Simulation summary

The (101̄0) face of iron aluminum germanide (FeAl₆Ge₂) [No. 189] (5.8 Å thin film) was studied in r²SCAN, where its work function φ equals 4.13 eV.

Within TASK, the (010) face of AgCuNiSn intermetallic [No. 40] (8.9 Å thin film) is found to have a work function φ of 4.08 eV.

The (112̄0) face of Nb₂Mo₃ intermetallic [No. 166] (9.0 Å thin film) was studied in HSE06, where its work function φ equals 4.44 eV.

The (001) face of FeZn₂ intermetallic [No. 63] (8.4 Å thin film) was studied in HISS, where its work function φ equals 4.55 eV.

The (001) face of CaNiGa₂ intermetallic [No. 63] (17.2 Å thin film) was studied in r2SCAN+rVV10, where its work function φ equals 4.23 eV.

Within PBEsol, a (100) film of HfAgZn (about 8 Å thick (on the ordered crystal's own axes), with Au for the outermost Ag) is found to have a work function φ of 4.07 eV.

The (101) surface of GdFe2B2 [I4/mmm] (13.4 Å film) was studied in rev-vdW-DF2+U+SOC, where its work function φ equals 4.77 eV.

The (101̄0) face of hafnium copper silicide (Hf₃Cu₄Si₂) [No. 189] (21.6 Å thin film) was studied in r2SCAN+SOC, where its work function φ equals 3.52 eV.

The (110) face of Ag₃Cu intermetallic [No. 123] (4.0 Å thin film) was studied in r2SCAN+SOC (remark: doubtful), where its work function φ equals 4.46 eV.

The (112̄0) face of nickel tin antimonide (Ni₂SnSb) [No. 187] (5.9 Å thin film) was studied in r2SCAN+rVV10, where its work function φ equals 4.61 eV.

Ag₄Se₅Te(110) [No. 87] (6.2 Å thin film) was studied in PBEsol, where its work function φ equals 5.18 eV.

The (001) face of hafnium cobalt germanide (Hf₃CoGe₂) [No. 62] (15.4 Å thin film) was studied in HISS, where its work function φ equals 4.30 eV.

Within HISS, the (001) surface of MoSi2 [Pnma] (12.5 Å film) is found to have a work function φ of 3.73 eV. Experimentally, MoSi2 (I4/mmm) has a work function of 4.73 eV.

Z-phase CrNNb(101) (8.3 Å thin film) was studied in HISS, where its work function φ equals 4.21 eV.

The (101̄0) face of LuIrSn intermetallic [No. 189] (12.9 Å thin film) was studied in HSE12, where its work function φ equals 3.87 eV.

The (100) surface of SrPd2Sb [Pnma] (3.9 Å film) was studied in HSE06, where its work function φ equals 3.31 eV.